Relaxed structures from a DFT study of interstitial Zr at the Lomer edge dislocation in Si (Fd-3m)

They can include metastable forms and reference structures, such as a clean host or a free molecule. Learned potentials proposed many of the starting structures, and made any amorphous part.

The defect in the dipole's cell (Si560Zr, charge +1, net moment 1 μB), relaxed in r2SCAN:
561
Lattice="19.118 -19.3038 -1.9265 19.1181 19.3038 1.9234 0 0 15.3992" pbc="T T T"
Si 19.217 -17.244 -0.005
Si 21.229 -15.862 -0.003
Si 17.428 -15.812 -0.014
Si 15.891 -11.681 -0.003
Si 19.631 -11.732 -0.006
Si 23.467 -11.732 -0.006
Si 12.123 -11.559 -0.003
Si 25.444 -10.368 -0.007
Si 14.046 -10.296 -0.002
Si 17.78 -10.32 -0.003
Si 21.552 -10.341 -0.005
Si 8.272 -6.475 -0.001
Si 12.11 -6.474 -0.002
Si 15.818 -6.312 -0.002
Si 19.52 -6.195 -0.003
Si 23.387 -6.164 -0.002
Si 27.345 -6.029 0.001
Si 31.272 -6.027 0
Si 10.19 -5.239 -0.001
Si 6.49 -5.025 -0.001
Si 13.892 -5.024 -0.002
Si 17.569 -4.816 -0.002
Si 21.384 -4.807 -0.002
Si 25.28 -4.738 -0.002
Si 33.339 -4.741 -0.002
Si 29.311 -4.562 0.006
Si 9.002 -1.245 -0.002
Si 11.382 -1.245 -0.001
Si 5.417 -0.765 -0.001
Si 14.967 -0.764 -0.002
Si 1.552 -0.709 -0.001
Si 18.835 -0.709 -0.002
Si 22.704 -0.669 -0.004
Si 35.921 -0.667 -0.006
Si 26.644 -0.554 -0.002
Si 31.985 -0.551 0
Si 18.873 -18.585 1.921
Si 17.598 -14.466 1.917
Si 21.403 -14.491 1.921
Si 19.545 -13.093 1.92
Si 23.4 -13.131 1.921
Si 15.83 -12.991 1.923
Si 10.191 -9.015 1.923
Si 14.044 -9.012 1.922
Si 17.775 -8.986 1.922
Si 21.542 -8.954 1.92
Si 25.436 -8.939 1.916
Si 29.304 -8.917 1.924
Si 8.26 -7.75 1.924
Si 12.121 -7.749 1.923
Si 15.886 -7.625 1.922
Si 19.617 -7.563 1.921
Si 23.458 -7.571 1.919
Si 27.355 -7.489 1.917
Si 10.191 -3.994 1.924
Si 6.584 -3.725 1.924
Si 13.799 -3.724 1.923
Si 17.375 -3.46 1.922
Si 21.197 -3.437 1.922
Si 25.142 -3.342 1.923
Si 33.48 -3.342 1.922
Si 29.304 -3.102 1.942
Si 8.504 -2.478 1.923
Si 11.879 -2.478 1.924
Si 4.992 -2.098 1.924
Si 15.391 -2.096 1.923
Si 19.182 -2.052 1.922
Si 23.037 -2.02 1.921
Si 35.583 -2.017 1.919
Si 27.045 -1.899 1.924
Si 31.591 -1.89 1.938
Si 7.944 1.898 1.923
Si 12.443 1.898 1.923
Si 3.95 2.025 1.923
Si 16.439 2.025 1.922
Si 20.294 2.056 1.921
Si 24.082 2.098 1.917
Si 34.576 2.136 1.889
Si 27.639 2.451 1.913
Si 31.01 2.48 1.87
Si 10.193 3.116 1.923
Si 6.052 3.348 1.923
Si 14.336 3.348 1.923
Si 18.279 3.441 1.923
Si 22.102 3.465 1.92
Si 25.704 3.696 1.933
Si 32.941 3.721 1.92
Si 29.311 3.984 1.931
Si 8.256 7.49 1.923
Si 12.127 7.492 1.924
Si 16.03 7.577 1.924
Si 19.875 7.563 1.922
Si 23.612 7.617 1.921
Si 27.379 7.742 1.92
Si 10.191 8.937 1.925
Si 14.051 8.945 1.926
Si 17.952 8.957 1.922
Si 21.723 8.98 1.922
Si 25.454 9.005 1.922
Si 29.309 9.009 1.922
Si 23.682 12.99 1.922
Si 16.115 13.138 1.925
Si 19.98 13.106 1.923
Si 18.117 14.497 1.924
Si 21.931 14.486 1.923
Si 19.219 -17.243 3.848
Si 21.23 -15.86 3.847
Si 17.432 -15.809 3.848
Si 15.891 -11.68 3.848
Si 19.632 -11.732 3.848
Si 23.468 -11.73 3.847
Si 12.124 -11.556 3.848
Si 25.444 -10.366 3.846
Si 14.047 -10.294 3.848
Si 17.781 -10.319 3.848
Si 21.552 -10.34 3.847
Si 8.272 -6.476 3.849
Si 12.109 -6.475 3.848
Si 15.815 -6.313 3.848
Si 19.511 -6.198 3.845
Si 23.369 -6.172 3.843
Si 27.319 -6.049 3.836
Si 10.19 -5.239 3.848
Si 6.491 -5.025 3.849
Si 13.889 -5.024 3.848
Si 17.562 -4.816 3.847
Si 21.37 -4.808 3.846
Si 33.341 -4.753 3.835
Si 25.255 -4.748 3.841
Si 9.002 -1.246 3.848
Si 11.382 -1.245 3.849
Si 5.421 -0.765 3.848
Si 14.963 -0.763 3.847
Si 1.561 -0.706 3.847
Si 18.826 -0.708 3.846
Si 22.685 -0.67 3.845
Si 35.936 -0.664 3.841
Si 26.598 -0.562 3.85
Si 32.145 -0.49 3.811
Si 7.552 0.548 3.848
Si 12.833 0.548 3.848
Si 3.619 0.673 3.848
Si 16.768 0.672 3.847
Si 20.633 0.714 3.847
Si 24.483 0.777 3.845
Si 34.193 0.849 3.823
Si 30.555 1.261 3.819
Si 10.193 4.578 3.849
Si 6.174 4.746 3.848
Si 14.212 4.745 3.849
Si 18.103 4.811 3.848
Si 21.917 4.819 3.846
Si 25.608 5.017 3.844
Si 33.016 5.026 3.843
Si 29.312 5.24 3.848
Si 8.232 6.042 3.848
Si 12.152 6.043 3.849
Si 16.102 6.173 3.849
Si 19.967 6.198 3.848
Si 23.676 6.305 3.846
Si 27.387 6.469 3.846
Si 31.233 6.473 3.847
Si 17.957 10.345 3.848
Si 21.726 10.315 3.847
Si 25.456 10.289 3.847
Si 16.04 11.732 3.846
Si 19.882 11.738 3.847
Si 23.614 11.677 3.847
Si 22.125 15.842 3.848
Si 18.304 15.868 3.848
Si 20.319 17.253 3.847
Si 31.245 -6.012 3.862
Si 29.245 -4.569 3.86
Si 28.101 1.213 3.865
Si 14.05 10.382 3.853
Si 12.121 11.839 3.859
Si 18.873 -18.584 5.775
Si 17.598 -14.466 5.779
Si 21.402 -14.491 5.774
Si 19.545 -13.093 5.775
Si 23.4 -13.131 5.773
Si 15.83 -12.991 5.773
Si 10.191 -9.015 5.774
Si 14.044 -9.011 5.774
Si 17.775 -8.985 5.773
Si 21.543 -8.953 5.773
Si 25.439 -8.933 5.772
Si 29.302 -8.919 5.772
Si 8.259 -7.75 5.774
Si 12.121 -7.748 5.774
Si 15.886 -7.624 5.774
Si 19.618 -7.562 5.773
Si 23.458 -7.568 5.772
Si 27.36 -7.481 5.772
Si 10.192 -3.995 5.774
Si 6.591 -3.726 5.774
Si 13.794 -3.725 5.774
Si 17.359 -3.462 5.773
Si 21.152 -3.445 5.773
Si 25.016 -3.371 5.772
Si 33.636 -3.401 5.772
Si 29.069 -3.114 5.772
Si 8.508 -2.478 5.774
Si 11.877 -2.478 5.774
Si 5.004 -2.097 5.774
Si 15.382 -2.096 5.773
Si 19.158 -2.051 5.773
Si 22.972 -2.025 5.773
Si 35.652 -2.02 5.772
Si 26.874 -1.942 5.772
Si 31.99 -1.784 5.772
Zr 29.755 -0.522 5.773
Si 7.944 1.898 5.774
Si 12.442 1.898 5.774
Si 3.951 2.025 5.774
Si 16.438 2.025 5.773
Si 20.29 2.056 5.773
Si 24.076 2.104 5.773
Si 34.577 2.144 5.771
Si 27.611 2.478 5.772
Si 31.006 2.498 5.773
Si 10.193 3.116 5.774
Si 6.051 3.348 5.774
Si 14.335 3.347 5.774
Si 18.277 3.442 5.773
Si 22.096 3.467 5.773
Si 25.678 3.723 5.772
Si 32.947 3.729 5.772
Si 29.297 3.993 5.772
Si 8.255 7.489 5.774
Si 12.126 7.491 5.774
Si 16.031 7.575 5.774
Si 19.875 7.564 5.773
Si 23.614 7.616 5.773
Si 27.379 7.743 5.772
Si 10.189 8.935 5.774
Si 14.052 8.942 5.774
Si 17.952 8.958 5.774
Si 21.723 8.979 5.773
Si 25.454 9.006 5.773
Si 29.309 9.009 5.772
Si 23.684 12.989 5.772
Si 16.12 13.131 5.77
Si 19.983 13.105 5.772
Si 18.123 14.499 5.773
Si 21.934 14.486 5.773
Si 19.218 -17.243 7.702
Si 21.23 -15.861 7.699
Si 17.429 -15.811 7.711
Si 15.891 -11.68 7.699
Si 19.632 -11.732 7.701
Si 23.468 -11.73 7.698
Si 12.123 -11.558 7.7
Si 25.444 -10.366 7.698
Si 14.046 -10.295 7.699
Si 17.78 -10.319 7.698
Si 21.552 -10.34 7.699
Si 8.272 -6.476 7.7
Si 12.108 -6.475 7.699
Si 15.814 -6.313 7.699
Si 19.511 -6.198 7.7
Si 23.37 -6.172 7.701
Si 27.319 -6.048 7.708
Si 31.246 -6.012 7.682
Si 10.19 -5.239 7.699
Si 6.491 -5.026 7.7
Si 13.889 -5.025 7.699
Si 17.562 -4.816 7.698
Si 21.37 -4.808 7.699
Si 33.342 -4.753 7.709
Si 25.255 -4.747 7.703
Si 29.245 -4.569 7.684
Si 9.002 -1.245 7.699
Si 11.382 -1.245 7.699
Si 5.421 -0.764 7.7
Si 14.963 -0.763 7.699
Si 1.561 -0.706 7.702
Si 18.826 -0.708 7.7
Si 22.686 -0.67 7.701
Si 35.937 -0.663 7.702
Si 26.599 -0.562 7.695
Si 32.146 -0.489 7.734
Si 7.552 0.548 7.699
Si 12.833 0.548 7.699
Si 3.619 0.673 7.701
Si 16.768 0.672 7.699
Si 20.633 0.714 7.699
Si 24.484 0.777 7.701
Si 34.193 0.85 7.72
Si 28.1 1.213 7.679
Si 30.555 1.261 7.726
Si 10.192 4.578 7.699
Si 6.174 4.745 7.699
Si 14.211 4.745 7.699
Si 18.103 4.811 7.699
Si 21.918 4.818 7.7
Si 25.608 5.017 7.701
Si 33.016 5.026 7.701
Si 29.312 5.24 7.696
Si 8.232 6.042 7.699
Si 12.152 6.043 7.699
Si 16.102 6.173 7.699
Si 19.968 6.198 7.699
Si 23.677 6.304 7.699
Si 27.387 6.469 7.698
Si 31.233 6.473 7.697
Si 17.955 10.348 7.699
Si 21.725 10.316 7.698
Si 25.456 10.289 7.698
Si 14.051 10.378 7.699
Si 16.037 11.735 7.699
Si 19.881 11.739 7.698
Si 23.613 11.678 7.698
Si 12.121 11.829 7.699
Si 22.145 15.84 7.698
Si 18.356 15.865 7.699
Si 20.35 17.255 7.698
Si 18.863 -18.59 9.624
Si 17.598 -14.467 9.634
Si 21.403 -14.491 9.624
Si 19.545 -13.094 9.628
Si 23.4 -13.131 9.623
Si 15.829 -12.993 9.623
Si 10.19 -9.016 9.625
Si 14.043 -9.013 9.625
Si 17.774 -8.986 9.624
Si 21.543 -8.952 9.624
Si 25.436 -8.938 9.628
Si 29.305 -8.916 9.62
Si 8.26 -7.751 9.625
Si 12.12 -7.749 9.624
Si 15.885 -7.625 9.624
Si 19.617 -7.563 9.624
Si 23.458 -7.569 9.625
Si 27.355 -7.488 9.627
Si 10.191 -3.993 9.624
Si 6.584 -3.724 9.624
Si 13.799 -3.724 9.624
Si 17.376 -3.46 9.623
Si 21.197 -3.437 9.623
Si 25.143 -3.341 9.621
Si 33.48 -3.342 9.622
Si 29.304 -3.102 9.602
Si 8.504 -2.478 9.624
Si 11.879 -2.478 9.624
Si 4.992 -2.098 9.624
Si 15.391 -2.096 9.623
Si 19.183 -2.052 9.624
Si 23.037 -2.02 9.624
Si 35.583 -2.017 9.624
Si 27.046 -1.899 9.62
Si 31.591 -1.89 9.606
Si 7.944 1.898 9.624
Si 12.443 1.898 9.624
Si 3.95 2.025 9.626
Si 16.439 2.025 9.624
Si 20.294 2.056 9.625
Si 24.082 2.098 9.629
Si 27.639 2.451 9.631
Si 10.193 3.116 9.624
Si 6.051 3.348 9.624
Si 14.336 3.347 9.624
Si 18.28 3.441 9.624
Si 22.102 3.466 9.626
Si 25.704 3.696 9.612
Si 32.941 3.721 9.623
Si 29.311 3.984 9.613
Si 8.255 7.489 9.624
Si 12.126 7.491 9.623
Si 16.031 7.575 9.624
Si 19.875 7.564 9.624
Si 23.612 7.618 9.624
Si 27.379 7.743 9.624
Si 10.189 8.935 9.624
Si 14.052 8.943 9.623
Si 17.952 8.958 9.624
Si 21.723 8.98 9.623
Si 25.454 9.005 9.623
Si 29.309 9.009 9.622
Si 23.684 12.989 9.624
Si 16.12 13.131 9.628
Si 19.984 13.104 9.625
Si 18.124 14.498 9.624
Si 21.935 14.486 9.623
Si 34.576 2.137 9.654
Si 31.01 2.481 9.676
Si 19.211 -17.247 11.547
Si 21.225 -15.864 11.547
Si 17.405 -15.837 11.547
Si 15.889 -11.681 11.549
Si 19.635 -11.727 11.549
Si 23.468 -11.731 11.549
Si 12.12 -11.563 11.548
Si 14.043 -10.298 11.548
Si 17.779 -10.32 11.549
Si 21.554 -10.338 11.549
Si 8.272 -6.475 11.549
Si 12.11 -6.474 11.548
Si 15.818 -6.312 11.548
Si 19.52 -6.195 11.548
Si 23.387 -6.164 11.546
Si 27.345 -6.029 11.543
Si 31.271 -6.027 11.544
Si 10.19 -5.239 11.549
Si 6.49 -5.025 11.549
Si 13.892 -5.024 11.548
Si 17.569 -4.816 11.548
Si 21.384 -4.807 11.547
Si 25.28 -4.738 11.546
Si 33.339 -4.741 11.546
Si 29.311 -4.562 11.538
Si 9.002 -1.245 11.548
Si 11.382 -1.245 11.549
Si 5.417 -0.765 11.549
Si 14.967 -0.764 11.548
Si 1.552 -0.709 11.55
Si 18.835 -0.709 11.548
Si 22.705 -0.669 11.549
Si 35.921 -0.667 11.548
Si 26.644 -0.554 11.547
Si 31.985 -0.551 11.544
Si 7.549 0.547 11.549
Si 12.835 0.548 11.549
Si 3.613 0.671 11.549
Si 16.773 0.671 11.548
Si 20.643 0.712 11.548
Si 24.513 0.761 11.549
Si 34.118 0.77 11.549
Si 10.193 4.578 11.549
Si 6.174 4.746 11.549
Si 14.212 4.746 11.549
Si 18.104 4.811 11.549
Si 25.614 5.005 11.541
Si 33.017 5.024 11.55
Si 29.311 5.227 11.546
Si 8.233 6.042 11.549
Si 12.152 6.043 11.549
Si 16.103 6.173 11.549
Si 19.969 6.198 11.549
Si 23.683 6.297 11.543
Si 27.39 6.461 11.545
Si 31.23 6.466 11.545
Si 17.957 10.346 11.55
Si 21.727 10.313 11.55
Si 25.457 10.288 11.549
Si 14.05 10.382 11.545
Si 19.883 11.737 11.55
Si 23.614 11.676 11.549
Si 12.121 11.84 11.539
Si 22.125 15.842 11.548
Si 18.304 15.868 11.548
Si 20.319 17.253 11.548
Si 25.444 -10.368 11.551
Si 28.122 1.217 11.557
Si 30.503 1.214 11.568
Si 21.919 4.818 11.55
Si 16.04 11.732 11.551
Si 18.863 -18.59 13.472
Si 17.597 -14.469 13.461
Si 21.401 -14.493 13.471
Si 19.544 -13.096 13.467
Si 23.398 -13.134 13.471
Si 15.828 -12.994 13.473
Si 10.191 -9.015 13.472
Si 14.044 -9.012 13.472
Si 17.777 -8.984 13.472
Si 21.549 -8.948 13.472
Si 25.446 -8.927 13.472
Si 29.309 -8.917 13.472
Si 8.26 -7.75 13.473
Si 12.121 -7.749 13.473
Si 15.887 -7.625 13.472
Si 19.621 -7.561 13.472
Si 23.466 -7.563 13.472
Si 27.373 -7.472 13.472
Si 10.191 -3.993 13.473
Si 6.584 -3.724 13.474
Si 13.8 -3.723 13.473
Si 17.378 -3.46 13.472
Si 21.202 -3.437 13.472
Si 25.149 -3.344 13.472
Si 33.472 -3.346 13.472
Si 29.31 -3.11 13.472
Si 8.504 -2.478 13.473
Si 11.879 -2.478 13.474
Si 4.99 -2.098 13.474
Si 15.393 -2.097 13.473
Si 19.186 -2.052 13.473
Si 23.043 -2.023 13.472
Si 35.578 -2.021 13.471
Si 27.048 -1.903 13.472
Si 31.576 -1.903 13.472
Si 7.943 1.898 13.473
Si 12.444 1.898 13.473
Si 3.946 2.024 13.474
Si 16.441 2.024 13.473
Si 20.296 2.055 13.473
Si 24.092 2.095 13.472
Si 34.536 2.103 13.471
Si 27.62 2.47 13.472
Si 31.008 2.473 13.472
Si 10.193 3.116 13.473
Si 6.049 3.347 13.473
Si 14.337 3.347 13.473
Si 18.281 3.44 13.473
Si 22.107 3.459 13.473
Si 25.696 3.71 13.472
Si 32.931 3.717 13.471
Si 29.312 3.979 13.472
Si 8.257 7.491 13.474
Si 12.127 7.492 13.473
Si 16.031 7.577 13.473
Si 19.875 7.564 13.474
Si 23.619 7.608 13.473
Si 27.38 7.735 13.472
Si 10.192 8.937 13.472
Si 14.052 8.945 13.471
Si 17.953 8.958 13.474
Si 21.728 8.974 13.473
Si 25.457 9.001 13.473
Si 29.308 9.005 13.472
Si 23.682 12.99 13.472
Si 16.115 13.138 13.473
Si 19.98 13.107 13.473
Si 18.117 14.497 13.473
Si 21.931 14.486 13.473
Si 7.549 0.547 15.398
Si 12.835 0.548 15.398
Si 3.613 0.671 15.398
Si 16.773 0.671 15.397
Si 20.643 0.712 15.397
Si 24.513 0.762 15.396
Si 34.118 0.77 15.393
Si 28.122 1.217 15.386
Si 30.503 1.215 15.377
Si 10.193 4.578 15.398
Si 6.174 4.745 15.398
Si 14.212 4.746 15.398
Si 18.103 4.812 15.397
Si 21.919 4.817 15.395
Si 25.614 5.004 15.403
Si 33.016 5.024 15.393
Si 29.311 5.226 15.397
Si 8.234 6.043 15.398
Si 12.152 6.044 15.398
Si 16.102 6.175 15.398
Si 19.969 6.197 15.397
Si 23.683 6.297 15.401
Si 27.389 6.461 15.399
Si 31.23 6.466 15.398
Si 17.955 10.349 15.398
Si 21.726 10.315 15.396
Si 25.456 10.288 15.396
Si 14.054 10.378 15.398
Si 16.038 11.737 15.398
Si 19.881 11.739 15.397
Si 23.613 11.677 15.397
Si 12.127 11.831 15.398
Si 22.123 15.842 15.398
Si 18.3 15.867 15.398
Si 20.316 17.251 15.397
